compound  space group  system  theory  remark  result
MgCrO3  R-3  -  GGA-PBEsol  -  density of states N(E) averaged over approximately E_F ± 0.2 eV 0.653 states/eV per atom; spin polarization ratio near the Fermi energy 100 %; Hill-averaged shear modulus G_H 77.49 GPa; Hill-averaged Young's modulus 202.6 GPa; stiffness matrix element C11 301.6 GPa; stiffness matrix element C12 140.6 GPa
Pb1 Se2 Sn2 Te1  P3m1  Sb_Sn center (next to 3 Se and 3 Te), 1 in 8  HSE06  -  calculated largest eigenvalue gap in the neighborhood of the Fermi level 0.296 eV; calculated energy gap between occupied and unoccupied states 0.000 eV
titanium aluminum carbide 312 MAX phase  -  O_C center, 1 in 16  r²SCAN  -  lattice constant a 3.067 Å; unit-cell edge length c 18.57 Å; mean dopant–neighbour distance over the 6 closest atoms 2.149 Å; ΔV/V (per-atom volumes) -0.519 %
Mg2STe  I-42d  (110) surface, 6.4 Å film  GGA-PBEsol  -  surface energy σ 0.5 J m⁻²
Y2C (diyttrium carbide)  P-3m1  (11-20) surface, 3.5 Å film  r²SCAN+SOC  doubtful  density of states N(E) averaged over approximately E_F ± 0.2 eV 1.047 states/eV per atom
Cd2GeTe4  I-42m  -  GGA-PBEsol  doubtful  electron effective mass 0.63 m_0
Ge2 Hf1 Nb2 Ti1(100)  I4mm  5.7 Å film  r²SCAN  -  density of states N(E) averaged over approximately E_F ± 0.2 eV 1.054 states/eV per atom
PtTeCl2  P-1  sheet, 1 layer  HSE06  -  calculated E_g (direct) 2.357 eV
MgCu4Sn-type MgLaNi4  -  neutral V_La center, 24-atom cell, from the pure elements  TPSS  doubtful: it includes the strain energy of another functional's geometry  defect formation enthalpy ΔH_f 3.1 eV
Ag1 Al1 Au14  P4/mmm  neutral V_Au center (site 1 of 5), 32-atom cell  r²SCAN  -  mean outward NN displacement Δr around the defect -0.067 Å; greatest distance moved by any host atom 0.081 Å
Cs1 Cu1 F3(100)  P4/mbm  9.7 Å film  r²SCAN  -  E_vac − E_CBM 5.7 eV
Ga3 Y4 Zn1  Pmm2  Si_Ga center (site 3 of 3), 1 in 12  HSE12  -  density of states N(E) averaged over approximately E_F ± 0.4 eV 0.533 states/eV per atom
Ag2 Al7 Mg3  R-3m  Ge_Al center (7-fold site), 1 in 28  GGA-PBEsol  -  energy of substitution 0.1 eV
Co3 Mn4 Rh1(100)  I4/mmm  8.1 Å film  GGA-PBEsol  -  net magnetization 2.0 μB/atom
MgScS2  R-3m  (11-20) surface, 10.8 Å film  HSEsol  -  E_vac − E_F 3.1 eV
Co4 Ni2 Pt1  R3m  -  EAM (force field)  -  stiffness matrix element C44 56.68 GPa; VRH Poisson's ratio 0.344; longitudinal sound velocity v_l (polycrystalline) 4.815 km s⁻¹; isotropic aggregate V_S 2.346 km s⁻¹; elastic-constant Debye temperature T_D 346.1 K
Ag1 Pd4 Zn5  P4/mmm  -  MS1  -  density of states N(E) averaged over approximately E_F ± 0.4 eV 0.250 states/eV per atom
Fe2 Ge1 Sc2 Si3 Zr2  Cm  -  r²SCAN+rVV10  -  formation energy -0.7 eV/atom
Mn2 Se3 V1  Pm  neutral v_Se center (next to 3 Mn and 1 V), 24-atom cell  rVV10  doubtful  net spin magnetic moment per cell 0.300 μ_B; highest spin magnetic moment among all atomic sites 3.625 μ_B
As1 Au1 Sn1  P1  -  r²SCAN  -  lattice constant a 5.102 Å; lattice parameter b 5.102 Å; unit-cell edge length c 6.645 Å
Ca2 Cu4 P1 Si3  P4mm  C_P center, 1 in 4  GGA-PBEsol  -  energy of substitution 3.1 eV
Co1 Fe1 La2 O6  R-3  -  r²SCAN  doubtful  electron effective mass 1.04 m_0
CrGe2F6  P-1  sheet, 1 layer  HSE06+SOC  -  net magnetization 0.4 μB/atom
Au5 Hf1 Zn4(110)  P4/mmm  6.6 Å film  r²SCAN  doubtful  density of states N(E) averaged over approximately E_F ± 0.2 eV 0.459 states/eV per atom
Al3 Co1 La3 Sn2(10-10)  P-62m  19.2 Å film  r²SCAN  -  E_vac − E_F 3.1 eV
As2 Ba1 Li4(11-20)  R-3m  11.1 Å film  WC  -  E_vac − E_VBM 3.6 eV
B1 Pt2 Rh4 Sc2(101)  I4/mmm  4.6 Å film  GGA-PBEsol  -  density of states N(E) averaged over approximately E_F ± 0.2 eV 1.080 states/eV per atom
Bi1 Ga1 Hf2 Ni2(010)  I-42d  8.5 Å film  r²SCAN-L  doubtful: it includes the strain energy of another functional's geometry  surface energy σ 1.7 J m⁻²
Al2 Ca1 Mg2 N4  Cm  neutral Ca_Mg center (4-fold site), 27-atom cell, from the pure elements  LDA  doubtful: it includes the strain energy of another functional's geometry  defect formation enthalpy ΔH_f 0.4 eV
O16 Sn3 Ti1 Zr4  Pmm2  -  r²SCAN  -  hole effective mass (harmonic mean over directions) 2.147 m_0
Gd1 K1 Te4  P4/nbm  -  HSE12s  -  highest spin magnetic moment among all atomic sites 7.120 μ_B
Ga2 Sb1 Zr5  Fmmm  Sn_Sb center, 1 in 4  r²SCAN  -  density of states N(E) averaged over approximately E_F ± 0.4 eV 1.073 states/eV per atom